cleavage of oxygen from surface-bound HCHO, with CH2 and O both staying adsorbed, on Mo3Si(110) terminated by silicon was studied in rev-vdW-DF2 (remark: this method missed its lab check), where its barrier height from the adsorbed reactant to the transition state equals 0.64 eV and its ETS relative to the gas-phase reactant equals -0.66 eV.
Within r2SCAN, a Mn_Ga center in zinc-blende GaAs (space group #216) is found to have a QTAIM charge of the Mn atom with the defect in the 0 charge state of 0.93 e and a QTAIM charge of the Mn atom with the defect in the -1 charge state of 0.93 e.
Within a mean-field microkinetic model on r2SCAN+rVV10//rev-vdW-DF2 (worse than guessing on published processes), thermal ALD of Mo on Mo(110) from MoO2I2, then SiH(CH3)3 (doses: 10 Pa for 2 s then 100 Pa for 10 s, with 5 s purges) (remark: this model missed its lab check; some by-products' volatility is assumed; saturation is unsure, as dense layers rebuild the surface; no growth of Mo, with solid C favoured; that may be false, as this functional puts deposition too far uphill; not yet steady) is found to have a net growth per cycle of molybdenum at a deposition temperature of 400 °C of 0.0078 atoms/nm².
Within r2SCAN, oxygen interstitial in a-InGaZnO4 (at a site where it rests at charge 0 as a peroxide ion, with O bonded to In at 2.12 Å, In at 2.16 Å, and O bonded to In at 2.11 Å) (remark: a learned potential made the glass; not checked against measurements, and a related check on crystals missed; a single hole may be bound too weakly; one site in one model) is found to have an Ec − ε(-/0) of 1.08 eV, an Ec − ε(2-/-) of 0.67 eV, an ε(-/0) − Ev of 0.37 eV and an ε(2-/-) − Ev of 0.78 eV.
Within PBE0-D3(BJ)//ωB97X-D3(BJ), the gas-phase dissociative ionization e⁻ + In(O)H → InH⁺ + O + 2 e⁻ (remark: not checked against measurements) is found to have a minimum energy thermochemically required for the reaction at 0 K of 11.16 eV.
Within rev-vdW-DF2//r2SCAN+rVV10, the reaction O-H* + SnBr4 → O-SnBr3* + HBr (first ligand exchange) on hydroxylated (0001) surface of wurtzite-type ZnO, bearing 5.6 bridging OH groups per square nanometre (surface supercell of 1.08 nm²) (remark: not checked against measurements; the polar slab has an unscreened field) is found to have an E_ads before reaction (negative = bound) of -2.47 eV, an energy change on going from the separated reactants to the separated products of -0.06 eV, a reaction energy for the lowest-energy site found, between separated reactants and separated products of -1.05 eV, an E_rxn with the gaseous product still adsorbed, relative to the separated reactants of -0.42 eV and an E_des of the gaseous product of 0.36 eV.
Within HSE06 at r2SCAN's lattice, interstitial H next to interstitial N in 4H-SiC (space group P63mc) (4H polytype, charge 0, Cs symmetry) is found to have a bond length r(H–C) in the defect centre of 1.097 Å and a bond length r(N–C) in the defect centre of 1.404 Å.
A C atom (in C7H6O; bonded to 3 C) of reacted benzaldehyde (inserted into a surface Si-O bond) on dried a-SiO2 slab with a free OH coverage of 1.4 nm⁻² and strained Si exposed at the surface (areal coverage of 0.69 per square nanometer) was studied in HSE06 ΔSCF on r2SCAN+rVV10 geometries (remark: not checked against measurements; one small patch, and a learned potential made the glass; the surface is metastable, as it has a lower form; other products may be lower), where its core-level C 1s binding-energy shift (relative to C bonded to 3 C in gaseous benzaldehyde) equals -0.84 eV.
Within rev-vdW-DF2, SiHF* dissociation to SiF* + H* on the NiSi(111) surface exposing both Ni and Si (remark: this method missed its lab check; the surface itself rearranges) is found to have a barrier height from the adsorbed reactant to the transition state of 0.40 eV.
Within ωB97M-V/SMD//B3LYP-D4, the aqueous cleavage of the Si-O bond of Si(OSiH3)(OH)F-OSiH3 (a cluster model of SiO2) by H3PO4 (3 further explicit waters, etchant at 1 mol/L, associative path) (remark: this method missed its lab check) is found to have an electronic energy of the entrance-channel complex relative to the separated-reactant asymptote of -56.5 kJ mol⁻¹, an electronic energy of the Si–O bond-forming first transition state with respect to the separated reactants of -40.8 kJ mol⁻¹, an electronic energy of INT1 (adduct) relative to the isolated reactants of -44.1 kJ mol⁻¹, an electronic energy change from the isolated reactants to transition state 2 (hydrogen transfer) of -20.5 kJ mol⁻¹, an INT2 (adduct) electronic energy relative to infinitely separated reactants of -26.0 kJ mol⁻¹ and an electronic energy of TS3 (Si-O bond cleavage) relative to the separated reactants of -21.6 kJ mol⁻¹.
Within B2GP-PLYP-D3(BJ)//ωB97X-D3(BJ), the gas-phase dissociative electron attachment e⁻ + PdH(acac) → Pd(acac)⁻ + H (acac: acetylacetonato) (remark: not checked against measurements) is found to have a minimum energy thermochemically required for the reaction at 0 K of 1.29 eV.
Within LAK on r2SCAN geometries, a Ga atom (bonded to 4 O; 3.60 Å from the defect) at interstitial H (charge +1; as a hydroxyl; nearest metals Ga at 2.3 Å, Zn at 2.5 Å, In at 2.6 Å, In at 2.9 Å and Ga at 2.9 Å) in amorphous In-Ga-Zn-O (In:Ga:Zn = 1:3:6) (remark: such values missed their lab check; a learned potential made the glass) is found to have a C_Q (e²qQ/h) of ⁷¹Ga of 22.2 MHz.
Within r2SCAN, fluorine substituting for oxygen in amorphous indium gallium zinc oxide (In:Ga:Zn = 2:1:1) (site: O, original bonds: O–In 2.02 Å, O–In 2.06 Å, O–In 2.12 Å) (remark: a learned potential made the glass; not checked against measurements; one site in one model; in a larger cell the conduction band may take its electrons; the ion has left its site, so it's more like an interstitial near a neutral vacancy) is found to have an Ec − ε(-/+) of -0.79 eV.
Within transition-state theory on ωB97M-V//r2SCAN+rVV10, methoxo(methyl)bis(methylcyclopentadienyl)hafnium adsorbed on a full inhibitor layer of acetylacetone (enol) (bound by Hacac + OH* → C5H7O2* + H2O; 3.3 per nm²) on amorphous HfO2 surface with an OH density of 6.7 nm⁻² (supercell area of 1.19 nm²) (remark: not checked against measurements; one patch of a glass that a learned potential made; with estimated vibrations) is found to have an Arrhenius E_des for intact molecular desorption at 250 °C of 0.75 eV, a log10 of the molecular desorption rate constant in s⁻¹ at 150 °C of 9.8, a log10 of the molecular desorption rate constant in s⁻¹ at 250 °C of 11.6 and a log10 of the molecular desorption rate constant in s⁻¹ at 350 °C of 12.7.
Within rev-vdW-DF2//r2SCAN+rVV10, the reaction O-H* + Ru(acac)2(CO)2 → O-Ru(acac)(CO)2* + Hacac (Ru(acac)2(CO)2 = bis(acetylacetonato)dicarbonylruthenium) on OH-terminated a-WO3 (4.1 OH/nm²) as a model for tungsten native oxide (supercell area of 1.46 nm²) (remark: not checked against measurements; one patch of a glass that a learned potential made) is found to have a final-state energy with products adsorbed, relative to reactants at infinite separation of -0.66 eV, a ΔEr for non-interacting reactants going to non-interacting products of 0.05 eV and a product desorption energy of 0.71 eV.
A Zn atom (bonded to 4 O; 3.95 Å from the defect) at an O vacancy (charge 0; the missing O was bonded to 1 In and 3 Zn; nearest metals Zn at 1.7 Å, Zn at 1.9 Å, In at 2.2 Å, Zn at 2.4 Å and Zn at 3.1 Å) in indium zinc oxide (amorphous, 1 In per 3 Zn) was studied in LAK on r2SCAN geometries (remark: such values missed their lab check; a learned potential made the glass; it may ionize in a larger cell), where its ⁶⁷Zn quadrupole coupling C_Q (eQV_zz/h) equals 20.4 MHz.